First-principles data

According to r2SCAN on HSE06 geometries, Cd on C's site in C (space group Fd-3m) (charge 0, spin 1, about C3v symmetry, nucleus: C with 4 C at 1.48 to 1.56 Å, 1.48 Å from the atom with the most spin, mean of 3 alike) (remark: in a test radical the isotropic part was over 25% off the all-electron value) has a ¹³C isotropic hyperfine parameter a_iso of -8.76 MHz and a ¹³C anisotropic hyperfine parameter b (A∥ = a + 2b) of 0.67 MHz. At the DD-PBE0 on HSE06 geometries level, the H-Ga pair (Hᵢ–Ga_Si) in 4H-SiC (4H polytype, charge -1, spin 1/2, on the quasi-cubic site of Si, about Cs symmetry, nucleus: C with 3 Si at 1.85 to 1.87 Å, 1 Ga at 2.01 Å and 1 H at 2.07 Å, 2.07 Å from the atom with the most spin, mean of 2 alike) (remark: this charge is never the stable one) shows a ¹³C isotropic hyperfine parameter a_iso of 27.8 MHz, a ¹³C anisotropic hyperfine parameter b (A∥ = a + 2b) of 4.77 MHz and a N↑ − N↓ in the atom's Voronoi cell of 0.045 electrons.